crystal	symmetry	system	theory	remark	result
Cu3Sn	P6_3/mmc	(0001)-plane biaxial strain: +1%	WC	-	DOS within ~0.2 eV of EF 0.289 states/eV per atom
Mn2Ge	P6_3/mmc	shear strain of +1.5% between the [0001] and [11-20] directions	MACE-MPA-0 (machine-learned potential)	-	lowest Γ-point phonon frequency excluding acoustic modes (imaginary reported as negative) -51.96 cm-1
PbTaNbO6	Cm	-	DFT (r2SCAN)	-	mean high-frequency relative permittivity 4.600; static refractive index n(0) averaged over directions 2.145
Cd2Si2AsP3	C2	-	hybrid DFT (HSE06)	-	density ρ 4.256 g/cm^3; average distance from each atom to its closest neighbor 2.345 Å; cell parameter a 12.01 Å; unit-cell parameter b 5.729 Å; c-axis length 5.769 Å; β (conventional cell) 118.1 degrees
La3GeSe2	C2/m	-	hybrid DFT (HSE06)	-	calculated energy band gap 0.0 eV
RbLiHgSe2	I-4m2	-	DFT (PBEsol)	-	directionally averaged hole effective mass (harmonic mean) 0.242 m_e; modulus of rigidity (Hill average) 12.91 GPa; polycrystalline Young's modulus (Hill) 33.01 GPa; single-crystal elastic constant C11 57.03 GPa; single-crystal elastic constant C12 9.22 GPa
SiGe3S8	I-42m	-	MACE-MPA-0+D3(BJ) (machine-learned potential)	-	modulus of rigidity (Hill average) 11.52 GPa; polycrystalline Young's modulus (Hill) 29.12 GPa; maximum phonon frequency at Γ (simulation cell) 516.6 cm-1; mixing energy relative to GeS2 and SiS2 in the P42/nmc structure -4.073 meV/atom; Poisson's ratio (Hill) 0.264
LiRuBr6	R-3	-	DFT-LDA	not the ground state; doubtful: it includes the strain energy of another functional's geometry	E_form -0.8 eV/atom